Relaxed structures from a DFT study of SiH2Cl adsorbed on Ni/Si-terminated NiSi(111) precovered with 8.6 CO per nm²

They can include metastable forms and reference structures, such as a clean host or a free molecule. Learned potentials proposed many of the starting structures, and made any amorphous part.

A slab (C10ClH2Ni42O10Si49), relaxed in rev-vdW-DF2 with the first 51 atoms held:
114
Lattice="12.2077 0 0 -3.6401 9.4845 0 0 0 25" pbc="T T F"
Si 10.925 0.632 6
Si 5.643 3.794 6
Si 0.36 6.955 6
Ni 10.224 2.833 6.214
Ni 4.942 5.995 6.214
Ni -0.341 9.156 6.214
Si 5.426 0.475 6.349
Si 0.144 3.637 6.349
Si 7.069 6.798 6.349
Si 1.746 1.488 6.425
Si 8.671 4.65 6.425
Si 3.389 7.811 6.425
Ni 3.874 2.291 6.56
Ni -1.409 5.453 6.56
Ni 5.516 8.614 6.56
Si 8.455 1.331 6.774
Si 3.172 4.492 6.774
Si -2.11 7.654 6.774
Ni 6.365 2.25 7.511
Ni 1.083 5.412 7.511
Ni 8.008 8.573 7.511
Ni -0.119 1.743 7.78
Ni 6.806 4.905 7.78
Ni 1.523 8.066 7.78
Si 9.998 2.662 8.517
Si 4.716 5.824 8.517
Si -0.567 8.985 8.517
Ni 2.372 1.702 8.731
Ni 9.297 4.863 8.731
Ni 4.015 8.025 8.731
Si 6.102 0.357 8.942
Si 4.499 2.505 8.866
Si 0.82 3.518 8.942
Si -0.783 5.667 8.866
Si 7.745 6.68 8.942
Si 6.142 8.828 8.866
Ni 8.229 1.16 9.077
Ni 2.947 4.321 9.077
Ni -2.336 7.483 9.077
Si 0.603 0.2 9.291
Si 7.528 3.361 9.291
Si 2.246 6.522 9.291
Ni 10.721 1.119 10.028
Ni 5.438 4.28 10.028
Ni 0.156 7.441 10.028
Ni 4.236 0.612 10.296
Ni -1.046 3.773 10.296
Ni 5.879 6.934 10.296
Si 2.147 1.531 11.033
Si 9.072 4.692 11.033
Si 3.789 7.854 11.033
Ni 6.707 0.552 11.199
Ni 1.452 3.71 11.194
Ni 8.322 6.912 11.264
Si -1.73 7.713 11.336
Si 8.846 1.371 11.39
Si 3.582 4.553 11.373
Si -0.043 5.548 11.426
Ni 7.315 3.159 11.547
Si 6.801 8.734 11.492
Ni 0.361 0.037 11.629
Si 5.213 2.352 11.556
Ni 2.044 6.338 11.661
Si 6.607 5.381 11.845
Si -0.364 2.258 11.867
Si 1.333 8.565 11.854
Ni 9.722 3.157 12.587
Ni -1.942 5.777 12.598
Ni 4.513 6.334 12.6
Ni -0.831 9.436 12.577
Ni 3.288 2.626 12.789
Ni 4.934 9.014 12.824
Si 6.513 0.378 13.544
Si 1.276 3.492 13.505
Si 8.079 6.716 13.588
Si 7.733 3.532 13.824
Si 0.99 0.678 13.856
Si 4.24 4.395 13.877
Ni 0.527 5.692 13.871
Si -1.042 7.478 13.854
Ni 7.463 8.951 13.886
Si 9.493 1.244 13.976
Si 2.657 6.766 13.978
Ni 5.569 2.521 14.151
Ni 6.367 5.33 14.224
Ni 1.033 8.429 14.233
Si 3.763 1.086 14.342
Ni -0.646 2.302 14.266
Si -1.524 4.415 14.273
Si 5.417 7.514 14.437
C 9.691 6.462 14.488
C 8.449 2.322 15.255
C 3.236 5.301 15.282
O 9.887 5.409 15.428
C 2.239 1.017 15.541
C 0.415 5.521 15.647
C 7.968 8.701 15.577
C 5.467 2.446 15.951
C 6.691 5.304 15.989
C 0.968 8.484 16.029
C -0.677 2.357 16.064
H 3.45 9.137 16.3
O 8.389 2.417 16.448
O 3.142 5.072 16.451
Si 4.758 8.461 16.535
O 1.955 1.106 16.689
O 8.293 8.477 16.66
O 0.404 5.414 16.792
H 9.403 0.022 16.865
O 5.415 2.36 17.095
O 7.018 5.289 17.087
O -0.755 2.418 17.206
O 0.902 8.509 17.175
Cl 4.575 7.245 18.182

A slab (C10ClH2Ni42O10Si49), relaxed in rev-vdW-DF2 with the first 51 atoms held:
114
Lattice="12.2077 0 0 -3.6401 9.4845 0 0 0 25" pbc="T T F"
Si 10.925 0.632 6
Si 5.643 3.794 6
Si 0.36 6.955 6
Ni 10.224 2.833 6.214
Ni 4.942 5.995 6.214
Ni -0.341 9.156 6.214
Si 5.426 0.475 6.349
Si 0.144 3.637 6.349
Si 7.069 6.798 6.349
Si 1.746 1.488 6.425
Si 8.671 4.65 6.425
Si 3.389 7.811 6.425
Ni 3.874 2.291 6.56
Ni -1.409 5.453 6.56
Ni 5.516 8.614 6.56
Si 8.455 1.331 6.774
Si 3.172 4.492 6.774
Si -2.11 7.654 6.774
Ni 6.365 2.25 7.511
Ni 1.083 5.412 7.511
Ni 8.008 8.573 7.511
Ni -0.119 1.743 7.78
Ni 6.806 4.905 7.78
Ni 1.523 8.066 7.78
Si 9.998 2.662 8.517
Si 4.716 5.824 8.517
Si -0.567 8.985 8.517
Ni 2.372 1.702 8.731
Ni 9.297 4.863 8.731
Ni 4.015 8.025 8.731
Si 6.102 0.357 8.942
Si 4.499 2.505 8.866
Si 0.82 3.518 8.942
Si -0.783 5.667 8.866
Si 7.745 6.68 8.942
Si 6.142 8.828 8.866
Ni 8.229 1.16 9.077
Ni 2.947 4.321 9.077
Ni -2.336 7.483 9.077
Si 0.603 0.2 9.291
Si 7.528 3.361 9.291
Si 2.246 6.522 9.291
Ni 10.721 1.119 10.028
Ni 5.438 4.28 10.028
Ni 0.156 7.441 10.028
Ni 4.236 0.612 10.296
Ni -1.046 3.773 10.296
Ni 5.879 6.934 10.296
Si 2.147 1.531 11.033
Si 9.072 4.692 11.033
Si 3.789 7.854 11.033
Ni 1.433 3.715 11.19
Ni 6.667 0.582 11.279
Si 8.826 1.381 11.329
Ni 8.355 6.894 11.31
Si 3.57 4.535 11.386
Si -1.693 7.691 11.396
Si 6.859 8.726 11.412
Si 5.156 2.404 11.49
Si -0.045 5.52 11.523
Ni 0.395 0.009 11.612
Ni 7.279 3.191 11.626
Ni 2.042 6.323 11.556
Si -0.307 2.238 11.852
Si 6.555 5.409 11.872
Si 1.31 8.534 11.851
Ni 9.727 3.101 12.552
Ni 4.445 6.319 12.602
Ni 4.968 8.946 12.605
Ni -0.784 9.476 12.638
Ni -1.962 5.742 12.691
Ni 3.285 2.675 12.812
Si 1.238 3.566 13.527
Si 6.431 0.36 13.619
Si 8.265 6.61 13.689
Si 0.987 0.558 13.824
Si 7.888 3.787 13.845
Ni 7.475 8.909 13.817
Si 9.513 1.177 13.855
Ni 5.785 2.599 13.915
Si 2.462 6.67 13.861
Si -1.093 7.578 13.938
Si 4.22 4.392 13.959
Ni 0.281 5.7 14.119
Ni -0.628 2.165 14.232
Ni 1.062 8.452 14.244
Si -1.554 4.273 14.313
Ni 6.297 5.453 14.274
Si 5.459 7.58 14.263
Si 3.76 1.177 14.435
C 8.059 0.13 14.503
C -2.638 7.161 15.112
C 3.184 5.415 15.267
O 4.659 8.559 15.43
C 9.14 4.08 15.52
C 6.265 2.378 15.619
C 7.418 8.823 15.604
C 0.19 5.574 15.915
C -0.671 2.261 16.026
C 1.372 8.468 16.01
C 6.272 5.522 16.076
O -2.65 6.954 16.297
H 1.957 2.859 16.407
O 3.121 5.448 16.464
Si 2.944 1.756 16.584
O 6.587 2.171 16.705
O 8.871 4.07 16.673
O 7.387 8.782 16.753
O 0.167 5.485 17.059
O 1.678 8.49 17.115
O -0.727 2.34 17.169
O 6.225 5.608 17.216
Cl 2.013 0.156 17.5
H 4.043 2.212 17.476

A slab (C10ClH2Ni42O10Si49), relaxed in rev-vdW-DF2 with the first 51 atoms held:
114
Lattice="12.2077 0 0 -3.6401 9.4845 0 0 0 25" pbc="T T F"
Si 10.925 0.632 6
Si 5.643 3.794 6
Si 0.36 6.955 6
Ni 10.224 2.833 6.214
Ni 4.942 5.995 6.214
Ni -0.341 9.156 6.214
Si 5.426 0.475 6.349
Si 0.144 3.637 6.349
Si 7.069 6.798 6.349
Si 1.746 1.488 6.425
Si 8.671 4.65 6.425
Si 3.389 7.811 6.425
Ni 3.874 2.291 6.56
Ni -1.409 5.453 6.56
Ni 5.516 8.614 6.56
Si 8.455 1.331 6.774
Si 3.172 4.492 6.774
Si -2.11 7.654 6.774
Ni 6.365 2.25 7.511
Ni 1.083 5.412 7.511
Ni 8.008 8.573 7.511
Ni -0.119 1.743 7.78
Ni 6.806 4.905 7.78
Ni 1.523 8.066 7.78
Si 9.998 2.662 8.517
Si 4.716 5.824 8.517
Si -0.567 8.985 8.517
Ni 2.372 1.702 8.731
Ni 9.297 4.863 8.731
Ni 4.015 8.025 8.731
Si 6.102 0.357 8.942
Si 4.499 2.505 8.866
Si 0.82 3.518 8.942
Si -0.783 5.667 8.866
Si 7.745 6.68 8.942
Si 6.142 8.828 8.866
Ni 8.229 1.16 9.077
Ni 2.947 4.321 9.077
Ni -2.336 7.483 9.077
Si 0.603 0.2 9.291
Si 7.528 3.361 9.291
Si 2.246 6.522 9.291
Ni 10.721 1.119 10.028
Ni 5.438 4.28 10.028
Ni 0.156 7.441 10.028
Ni 4.236 0.612 10.296
Ni -1.046 3.773 10.296
Ni 5.879 6.934 10.296
Si 2.147 1.531 11.033
Si 9.072 4.692 11.033
Si 3.789 7.854 11.033
Ni 1.415 3.709 11.214
Ni 8.385 6.873 11.193
Ni 6.676 0.587 11.268
Si 8.83 1.385 11.33
Si 3.559 4.521 11.396
Si -1.69 7.724 11.38
Si 6.892 8.707 11.421
Si 5.159 2.411 11.491
Ni 2.034 6.314 11.543
Ni 7.288 3.2 11.628
Si -0.073 5.519 11.556
Ni 0.411 0.018 11.669
Si 1.321 8.532 11.84
Si -0.318 2.242 11.851
Si 6.563 5.42 11.863
Ni 2.877 0.026 12.615
Ni 9.732 3.112 12.569
Ni 4.441 6.309 12.586
Ni 4.989 8.919 12.587
Ni 3.279 2.679 12.832
Ni -1.993 5.805 12.79
Si 8.203 6.657 13.501
Si 6.432 0.362 13.586
Si 1.217 3.524 13.576
Si 9.512 1.137 13.818
Si 7.936 3.874 13.849
Si 2.464 6.654 13.823
Ni 5.864 2.609 13.866
Si -1.072 7.579 13.915
Ni 7.472 8.855 13.861
Si 1.015 0.502 13.976
Si 4.231 4.381 13.974
Ni -0.657 2.098 14.224
Ni 0.277 5.698 14.152
Ni 1.096 8.444 14.206
Si -1.501 4.249 14.326
Ni 6.276 5.469 14.261
Si 5.41 7.577 14.275
Si 3.89 1.21 14.428
C 8.05 0.124 14.478
C 3.164 5.414 15.257
C -1.963 8.632 15.319
O 4.624 8.572 15.432
C 6.491 2.403 15.524
C 9.176 4.282 15.51
C 7.424 8.595 15.63
C 11.178 2.085 15.991
C 0.143 5.604 15.951
C 1.428 8.355 15.967
C 6.221 5.504 16.062
O 3.07 5.484 16.449
O -1.924 8.546 16.513
O 6.856 2.189 16.599
O 8.883 4.479 16.644
Si 3.579 1.929 16.698
H 4.309 3.219 16.811
O 7.442 8.414 16.766
O 10.806 2.037 17.077
O 0.049 5.515 17.091
O 1.757 8.269 17.062
O 6.095 5.557 17.199
Cl 1.646 2.388 17.253
H 4.1 0.947 17.683

A slab (C10Ni42O10Si48), relaxed in rev-vdW-DF2 with the first 51 atoms held:
110
Lattice="12.2077 0 0 -3.6401 9.4845 0 0 0 25" pbc="T T F"
Si 10.925 0.632 6
Si 5.643 3.794 6
Si 0.36 6.955 6
Ni 10.224 2.833 6.214
Ni 4.942 5.995 6.214
Ni -0.341 9.156 6.214
Si 5.426 0.475 6.349
Si 0.144 3.637 6.349
Si 7.069 6.798 6.349
Si 1.746 1.488 6.425
Si 8.671 4.65 6.425
Si 3.389 7.811 6.425
Ni 3.874 2.291 6.56
Ni -1.409 5.453 6.56
Ni 5.516 8.614 6.56
Si 8.455 1.331 6.774
Si 3.172 4.492 6.774
Si -2.11 7.654 6.774
Ni 6.365 2.25 7.511
Ni 1.083 5.412 7.511
Ni 8.008 8.573 7.511
Ni -0.119 1.743 7.78
Ni 6.806 4.905 7.78
Ni 1.523 8.066 7.78
Si 9.998 2.662 8.517
Si 4.716 5.824 8.517
Si -0.567 8.985 8.517
Ni 2.372 1.702 8.731
Ni 9.297 4.863 8.731
Ni 4.015 8.025 8.731
Si 6.102 0.357 8.942
Si 4.499 2.505 8.866
Si 0.82 3.518 8.942
Si -0.783 5.667 8.866
Si 7.745 6.68 8.942
Si 6.142 8.828 8.866
Ni 8.229 1.16 9.077
Ni 2.947 4.321 9.077
Ni -2.336 7.483 9.077
Si 0.603 0.2 9.291
Si 7.528 3.361 9.291
Si 2.246 6.522 9.291
Ni 10.721 1.119 10.028
Ni 5.438 4.28 10.028
Ni 0.156 7.441 10.028
Ni 4.236 0.612 10.296
Ni -1.046 3.773 10.296
Ni 5.879 6.934 10.296
Si 2.147 1.531 11.033
Si 9.072 4.692 11.033
Si 3.789 7.854 11.033
Ni 1.443 3.717 11.174
Ni 6.68 0.586 11.273
Si 8.833 1.384 11.331
Ni 8.354 6.898 11.314
Si 3.569 4.519 11.403
Si -1.704 7.692 11.371
Si 6.853 8.727 11.413
Si 5.159 2.391 11.522
Si -0.045 5.522 11.495
Ni 0.386 0.011 11.613
Ni 7.288 3.193 11.617
Ni 2.038 6.325 11.581
Si -0.303 2.242 11.838
Si 6.565 5.407 11.869
Si 1.333 8.552 11.853
Ni -0.747 9.466 12.547
Ni 9.733 3.105 12.558
Ni 4.455 6.317 12.598
Ni 4.968 8.957 12.616
Ni -1.957 5.737 12.677
Ni 3.303 2.624 12.859
Si 1.255 3.539 13.496
Si 6.429 0.394 13.655
Si 8.285 6.607 13.7
Si 1.003 0.542 13.838
Ni 7.486 8.918 13.816
Si 9.514 1.188 13.874
Ni 5.857 2.66 13.874
Si 7.914 3.764 13.867
Si 4.239 4.369 13.944
Si 2.503 6.705 13.888
Si -1.053 7.588 13.858
Ni 0.333 5.702 14.045
Ni -0.622 2.171 14.199
Ni 1.053 8.469 14.214
Si -1.532 4.285 14.307
Ni 6.32 5.436 14.267
Si 5.48 7.573 14.256
C 8.067 0.13 14.516
Si 3.193 1.13 14.661
C -2.579 7.221 15.067
C 3.206 5.389 15.265
O 4.677 8.548 15.427
C 9.176 4.073 15.536
C 5.961 2.352 15.629
C 7.446 8.849 15.604
C 0.235 5.59 15.841
C -0.422 2.267 15.982
C 1.191 8.578 16.001
C 6.301 5.513 16.068
O -2.542 7.071 16.262
O 3.146 5.383 16.46
O 8.913 4.037 16.69
O 6.105 2.172 16.755
O 7.441 8.826 16.753
O 0.216 5.523 16.987
O -0.242 2.351 17.111
O 1.363 8.62 17.134
O 6.275 5.601 17.209
